Computed values

- ZnBe2Te3 (space group Cmc21), (110) surface: r²SCAN ionization energy 5.51 eV
- (130)-oriented orthorhombic LaBiO2Se surface (space group #63): r²SCAN ionization energy 4.80 eV
- zircon (ZrSiO4), (100) surface: r²SCAN ionization energy 7.73 eV
- (11-20)-oriented rhombohedral InSnGeAs surface (space group #160): r2SCAN+rVV10 ionization energy 4.76 eV
- (101)-oriented orthorhombic Rb2SnTe4 surface (space group #62): r²SCAN ionization energy 4.30 eV
- (103)-oriented tetragonal PaTa2B3O12 surface (space group #141): r²SCAN ionization energy 7.19 eV
- (201)-oriented monoclinic ordered In0.8Ga0.2N surface (space group #4): r2SCAN+rVV10 ionization energy 5.35 eV
- (001)-oriented tetragonal Y2Bi4O8Te surface (space group #123): r²SCAN ionization energy 5.09 eV
- (110)-oriented orthorhombic CuMg2AlS4 surface (space group #31): r²SCAN ionization energy 5.38 eV
- (104)-oriented orthorhombic GaGeSi3As surface (space group #19): r²SCAN ionization energy 4.86 eV
- Pr2FeAlN4 (space group P21/m), (10-1) surface: r²SCAN (remark: 4f levels left out) ionization energy 3.19 eV
- (101)-oriented tetragonal Sr5Cu2O8 surface (space group #139): r2SCAN+U ionization energy 4.79 eV
- Mn3Ta2O8 (space group I41/a), (121) surface: r²SCAN ionization energy 4.61 eV
- Sr4As2O (space group I4/mmm), (001) surface: r2SCAN+rVV10 ionization energy 3.24 eV
- (100)-oriented cubic MgCl2 surface (space group #227): r²SCAN ionization energy 7.50 eV
- (110)-oriented tetragonal ordered In0.5Al0.5P surface (space group #122): r2SCAN+rVV10 ionization energy 5.76 eV
- (111)-oriented triclinic Y4Zr3O12 surface (space group #2): r²SCAN ionization energy 6.34 eV
- (110)-oriented monoclinic TiReO4 surface (space group #13): r2SCAN+rVV10 ionization energy 5.52 eV
- (0001)-oriented hexagonal ZrNb3O6 surface (space group #182): r²SCAN ionization energy 3.46 eV
- Ho6WN6F6 (space group R-3), (0001) surface: r²SCAN (remark: 4f levels left out) ionization energy 4.59 eV
- (NO)(BF4) (space group P212121), (001) surface: r2SCAN+D3 ionization energy 9.59 eV
- (10-11)-oriented hexagonal LuBO3 surface (space group #176): r²SCAN ionization energy 5.75 eV
- (001)-oriented monoclinic Cs2ZnSnS4 surface (space group #15): r2SCAN+rVV10 ionization energy 4.71 eV
- (0001)-oriented α-Al2O3 surface (space group #167): r²SCAN ionization energy 6.63 eV
- (010)-oriented monoclinic ZnAlP2N5 surface (space group #8): r²SCAN ionization energy 5.51 eV
- (20-1)-oriented monoclinic Bi2AsS2 surface (space group #12): r2SCAN+rVV10 ionization energy 4.25 eV
- (001)-oriented orthorhombic NaCaMgSbO surface (space group #47): r2SCAN+rVV10 ionization energy 3.89 eV
- (120)-oriented orthorhombic Ag2CuAsSe2S2 surface (space group #31): r2SCAN+rVV10 ionization energy 5.29 eV
- PbTiO3 (space group Cmcm), (111) surface: r²SCAN ionization energy 6.12 eV; vs measured: PbTiO3 (P4mm): ionisation energy 6.9 eV (valence band maximum relative to vacuum)
- (11-20)-oriented hexagonal CaGa2N2 surface (space group #187): r²SCAN ionization energy 2.83 eV
- (0001)-oriented hexagonal K3GaO3 surface (space group #176): r²SCAN ionization energy 4.46 eV
- (100)-oriented cubic Zn2Ge3O8 surface (space group #212): r²SCAN ionization energy 6.84 eV